Simulation summary

compound, theory, remark, log₁₀ of the upper-bound high-pressure-limit rate coefficient in s⁻¹ at 200 °C, log₁₀ of the upper-bound high-pressure-limit rate coefficient in s⁻¹ at 300 °C, log₁₀ of the upper-bound high-pressure-limit rate coefficient in s⁻¹ at 400 °C
gas-phase reaction AlCl2(OEt) → AlCl(OEt) + Cl, a collision-limit estimate on PBE0-D3(BJ), not checked against measurements, -35.6, -26.4, -20.0
gas-phase reaction [BeEt2]2 → 2 BeEt2, a collision-limit estimate on ωB97M-V//PBE0-D3(BJ), not checked against measurements, 9.7, 11.4, 12.7
gas-phase reaction Ti(NMe2)(OMe)3 → Ti(OMe)3 + NMe2, a collision-limit estimate on r2SCAN-D4//PBE0-D3(BJ), not checked against measurements, -11.2, -5.6, -1.6
gas-phase reaction GaCpCl2 → GaCpCl + Cl, a collision-limit estimate on PBE0-D3(BJ), not checked against measurements, -26.9, -19.2, -13.8
gas-phase reaction Al(SiH3)Cl2 → AlCl2 + SiH3, a collision-limit estimate on r2SCAN-D4//PBE0-D3(BJ), not checked against measurements, -11.7, -6.4, -2.8
the gas-phase reaction GaH2Br → GaH2 + Br, a collision-limit estimate on ωB97M-V//PBE0-D3(BJ), not checked against measurements, -25.4, -18.2, -13.1
gas-phase reaction PbCl → Pb + Cl, a collision-limit estimate on ωB97M-V//PBE0-D3(BJ), not checked against measurements; spin-orbit coupling is treated only roughly, -20.2, -14.2, -10.0
the gas-phase reaction Sn(tBu)Cl3 → SnCl3 + tBu, a collision-limit estimate on ωB97M-V//PBE0-D3(BJ), not checked against measurements, -7.8, -2.9, 0.6